formula, case, method, remark, result
clean α-Al₂O₃(0001) surface, "ordered monolayer of the phosphonic acid C12H24F3O3P (R-PO(OH)2 → RPO3H* + H*, R = 12,12,12-trifluorododecyl, H* on a surface anion), coverage 3.41 molecules nm⁻², 2 per surface cell", optB88-vdW on rev-vdW-DF2 geometries, "not checked against measurements; protons moved, so the layer isn't quite the equation's product; includes a rearrangement of the surface", reaction energy per molecule relative to the uncoated surface and gas-phase molecules (negative = favorable) -5.17 eV
bare Mo(110), "ordered monolayer of the amine C6H7N (R-NH2 → RNH2*, R = phenyl), 4.09 molecules per nm², 2 per cell", BEEF-vdW on rev-vdW-DF2 geometries, not checked against measurements, reaction energy per molecule relative to the uncoated surface and gas-phase molecules (negative = favorable) -0.49 eV; substrate workfunction (WF) before SAM deposition 4.80 eV
clean Cu(111), "ordered monolayer of the amine C4H11N (R-NH2 → RNH2*, R = butyl), coverage 4.55 molecules nm⁻², 1 per surface cell", r2SCAN+rVV10 on rev-vdW-DF2 geometries, not checked against measurements, reaction energy per molecule relative to the uncoated surface and gas-phase molecules (negative = favorable) -0.96 eV; substrate workfunction (WF) before SAM deposition 4.96 eV
bare m-HfO₂(1̄11) surface, "ordered monolayer of the phosphonic acid C11H25O3P (R-PO(OH)2 → RPO3H* + H*, R = undecyl, H* on a surface anion), coverage 4.58 molecules nm⁻², 2 per surface cell", r2SCAN+rVV10 on rev-vdW-DF2 geometries, "not checked against measurements; a proton has passed between the heads, so the equation gives their average form", reaction energy per molecule relative to the uncoated surface and gas-phase molecules (negative = favorable) -3.74 eV
"TiO₂(101) (anatase, clean surface)", "ordered monolayer of the carboxylic acid C5H10O2 (R-COOH → RCOO* + H*, R = butyl, H* on a surface anion), coverage 2.58 molecules nm⁻², 1 per surface cell", BEEF-vdW on rev-vdW-DF2 geometries, not checked against measurements, reaction energy per molecule relative to the uncoated surface and gas-phase molecules (negative = favorable) -1.13 eV
clean Co(0001), "ordered monolayer of the amine C8H19N (R-NH2 → RNH2*, R = octyl), coverage 5.44 molecules nm⁻², 2 per surface cell", r2SCAN+rVV10 on rev-vdW-DF2 geometries, not checked against measurements, reaction energy per molecule relative to the uncoated surface and gas-phase molecules (negative = favorable) -1.33 eV; substrate workfunction (WF) before SAM deposition 5.13 eV
clean W(110), "ordered monolayer of the phosphonic acid C18H39O3P (R-PO(OH)2 → RPO3* + H2, R = octadecyl), coverage 4.72 molecules nm⁻², 1 per surface cell", BEEF-vdW on rev-vdW-DF2 geometries, not checked against measurements, reaction energy per molecule relative to the uncoated surface and gas-phase molecules (negative = favorable) -4.17 eV; substrate workfunction (WF) before SAM deposition 5.07 eV
bare m-ZrO₂(1̄11) surface, "ordered monolayer of the thiol C10H5F17S (R-SH → RS* + H*, R = 1H,1H,2H,2H-perfluorodecyl, H* on a surface anion), coverage 2.25 molecules nm⁻², 1 per surface cell", optB88-vdW on rev-vdW-DF2 geometries, not checked against measurements, reaction energy per molecule relative to the uncoated surface and gas-phase molecules (negative = favorable) -2.49 eV
bare Ru(0001), "ordered monolayer of the phosphonic acid C4H11O3P (R-PO(OH)2 → RPO3H* + ½ H2, R = butyl), 3.97 molecules per nm², 1 per cell", rev-vdW-DF2, not checked against measurements, reaction energy per molecule relative to the uncoated surface and gas-phase molecules (negative = favorable) -2.30 eV; grafting energy per unit area from the vapour onto the ungrafted surface (negative = favourable) -9.1 eV/nm²; substrate workfunction (WF) before SAM deposition 5.35 eV
clean Au(111), "ordered monolayer of the thiol C7H8S (R-SH → RS* + ½ H2, R = benzyl), coverage 3.92 molecules nm⁻², 2 per surface cell", BEEF-vdW on rev-vdW-DF2 geometries, not checked against measurements; without the metal adatoms that real thiolates bind; without the herringbone reconstruction, reaction energy per molecule relative to the uncoated surface and gas-phase molecules (negative = favorable) -0.35 eV
OH-terminated α-quartz SiO₂(0001) with 9.7 geminal OH groups per nm², "ordered monolayer of the silanetriol C8H20O3Si (O-H* + R-Si(OH)3 → O-Si(OH)2R* + H2O, R = octyl), coverage 3.25 molecules nm⁻², 2 per surface cell", BEEF-vdW on rev-vdW-DF2 geometries, not checked against measurements; the silanes aren't cross-linked, reaction energy per molecule relative to the uncoated surface and gas-phase molecules (negative = favorable) -0.73 eV
bare m-WO₃(001) surface, "ordered monolayer of the carboxylic acid C11H5F17O2 (R-COOH → RCOO* + H*, R = 1H,1H,2H,2H-perfluorodecyl, H* on a surface anion), coverage 1.84 molecules nm⁻², 1 per surface cell", rev-vdW-DF2, "not checked against measurements; protons moved, so the layer isn't quite the equation's product", reaction energy per molecule relative to the uncoated surface and gas-phase molecules (negative = favorable) -1.95 eV; grafting energy per unit area from the vapour onto the ungrafted surface (negative = favourable) -3.6 eV/nm²
bare TiN(100), "ordered monolayer of the carboxylic acid C13H26O2 (R-COOH → RCOO* + ½ H2, R = dodecyl), 3.2 molecules per nm², 2 per cell", rev-vdW-DF2, not checked against measurements, reaction energy per molecule relative to the uncoated surface and gas-phase molecules (negative = favorable) -3.13 eV; grafting energy per unit area from the vapour onto the ungrafted surface (negative = favourable) -10.0 eV/nm²; substrate workfunction (WF) before SAM deposition 3.18 eV
β-Si₃N₄(0001) with surface densities of 6.0 nm⁻² for OH and 6.0 nm⁻² for NH, "ordered monolayer of the silanetriol C8H20O3Si (O-H* + R-Si(OH)3 → O-Si(OH)2R* + H2O, R = octyl), coverage 2 molecules nm⁻², 1 per surface cell", BEEF-vdW on rev-vdW-DF2 geometries, not checked against measurements; the silanes aren't cross-linked, reaction energy per molecule relative to the uncoated surface and gas-phase molecules (negative = favorable) -1.04 eV